First-principles data

TiO2 (space group P3221) (on the lattice of SnO2) was studied in GGA-PBEsol, where its mean electron effective mass equals 1.53 m_e. Experimentally, unstrained TiO2 (anatase, I41/amd) has an electron mass of 1 m_e (smallest effective mass, slightly oxygen-deficient). Al2SbPO8 (space group No. 16) was studied in SevenNet-l3i5+D3(BJ) (machine-learned potential), where its formation energy equals -1.9 eV/atom. magnesium phosphide (space group No. 164) (biaxial ε∥ = +1%, (0001) plane) was studied in PET-OMat-S (machine-learned potential), where its energy relative to the unstrained cell equals 1.742 meV/atom and its mean in-plane stress, positive in tension equals 1.396 GPa. magnesium germanium nitride (space group No. 156) (uniaxially strained by -1.5% along [0001]) was studied in GGA-PBEsol, where its energy relative to the unstrained cell equals 2.211 meV/atom and its uniaxial stress, positive in tension equals -3.763 GPa.